| formula | symmetry | system | method | remark | result |
|---|---|---|---|---|---|
| amorphous Al2O3 with 7.2 OH per nm² | - | C atom (in a molecule with no bond to the surface; bonded to 3 H and C; one of 3 alike) of intact adsorbed (2,4-dimethylpentadienyl)(ethylcyclopentadienyl)ruthenium, coverage 0.90 per nm² | r2SCAN ΔSCF on r2SCAN+rVV10 geometries | its lab check passed, but had no case like this; one small patch, and a learned potential made the glass; the surface is metastable, as it has a lower form | core-level C 1s binding energy (from the vacuum level of the adsorbate-free surface, calibrated to one measured line) 289.77 eV |
| O_N-doped cubic BN (F-43m) at 6.25% N-site occupancy (5.3×10^21 cm^-3) | - | periodically repeated neutral dopants, lattice constants fixed at the undoped r2SCAN values, no SOC | r2SCAN | not checked against measurements; the Fermi level is uncertain | Fermi level above the conduction band edge 0.766 eV |
| amorphous indium-zinc oxide (1:5 In:Zn) | - | In atom (bonded to 5 O; 3.41 Å from the defect) at interstitial H (charge -1; as a hydroxyl; nearest metals Zn at 2.0 Å, Zn at 2.3 Å, Zn at 2.5 Å, Zn at 2.5 Å and Zn at 2.8 Å) | r2SCAN | such values missed their lab check, which had only other elements; a learned potential made the glass; it may ionize in a larger cell; metals trap two of the electrons, and in HSE06 such forms are almost never as stable as charge +1 | quadrupole coupling C_Q of ¹¹⁵In -125 MHz; field-gradient asymmetry η 0.61 |
| titanium disilicide | Cmcm, #63 | C49 (a < c < b), (010)/[100] shear system, other stresses relaxed | r2SCAN | past the first instability in r2SCAN | shortest Ti-Si distance (among the unstrained crystal's neighbours, at the highest stress) 2.51 Å; longest Ti-Si distance (among the unstrained crystal's neighbours, at the highest stress) 3.22 Å; shortest Si-Si distance (among the unstrained crystal's neighbours, at the highest stress) 2.42 Å; longest Si-Si distance (among the unstrained crystal's neighbours, at the highest stress) 2.54 Å |
| Ga2O3 with an amorphous structure | - | Ga atom (bonded to 5 O; 3.13 Å from the defect) at an O vacancy holding two H (charge +2; as one H on metal and a hydroxyl; the missing O was bonded to 3 Ga; nearest metals Ga at 1.8 Å, Ga at 1.8 Å, Ga at 2.3 Å, Ga at 2.9 Å and Ga at 3.3 Å) | HSE06 on r2SCAN geometries | such values missed their lab check; a learned potential made the glass | quadrupole coupling C_Q of ⁷¹Ga -18.5 MHz |
| calcium fluoride | Fm-3m, #225 | interstitial Cl atom (Cl_i) | r2SCAN | the guest may have taken a host atom's site | Bader charge of the Cl atom (defect charge +3) 1.25 e |
| clean Ir(111) | - | ordered monolayer of the amine C18H39N (R-NH2 → RNH2*, R = octadecyl), grafting density 4.49 molecules/nm², 2 per simulation cell | rev-vdW-DF2 | not checked against measurements; a thicker slab probably binds a little more strongly | reaction energy per molecule (from the uncoated surface and the gas, negative if favourable) -2.54 eV; reaction energy per area (from the uncoated surface and the gas, negative if favourable) -11.4 eV/nm² |
| monoclinic hafnium oxide | P2_1/c, #14 | vacancy–Sr defect pair (VO–SrHf), lowest-energy configuration for each charge state | r2SCAN | not checked against measurements | transition level above valence band (-1/-2) 4.20 eV; pressure coefficient of the transition level's height above the valence band (-1/-2) 14 meV/GPa; pressure coefficient of the transition level's depth below the conduction band (-1/-2) -9 meV/GPa |
| hydroxylated rutile SnO2(110), with 4.7 terminal OH and 4.7 bridging OH per nm² | - | C atom (in C2H6Ga; bonded to 3 H and Ga; one of 2 alike) of the adsorbed product of the step O-H* + GaMe3 → O-GaMe2* + CH4, coverage 0.78 per nm² | HSE06 ΔSCF on r2SCAN+rVV10 geometries | not checked against measurements; the product may have lower forms | core-level C 1s binding-energy shift (relative to C bonded to 3 H and Ga in gaseous GaMe3) -0.93 eV |
| free-standing single-layer graphene | - | one impact of a neutral 25 eV Ne atom, incident along the normal, aimed at a point 0.1 Å from the highest C atom, on a line that passes 0.10 Å from C at the top and 1.36 Å from C at the top, slab at 0 K | r2SCAN molecular dynamics | one trajectory, not a mean | greatest depth of the Ne (below the host's highest atom, negative above it) -0.77 Å; closest approach of the projectile to any C atom 1.18 Å; greatest recoil energy of any of the slab's C atoms 8.37 eV |
| Al(CH3)2(ads) on RuAl(110) with Al/Ru termination | - | - | rev-vdW-DF2 | some starts fell apart, so it may be short-lived | shortest bond from adsorbate Al to surface Ru 2.44 Å; shortest bond from adsorbate Al to surface Al 2.89 Å; shortest bond from adsorbate C to surface Ru 2.31 Å; longest Al-C bond length within the adsorbate 2.25 Å; C-H bond length within the adsorbate 1.10 Å |
| WCl5 adsorbed on hydroxylated bixbyite Y2O3(111), with 3.1 bridging OH per nm² | - | coverage 0.52 per nm², reacted: split into WCl4 (on O and Y) and Cl (on Y), 1 W-Cl bond opened | r2SCAN+rVV10 | not checked against measurements; other products may be lower | reactive adsorption energy from the gas (negative if exothermic) -4.87 eV |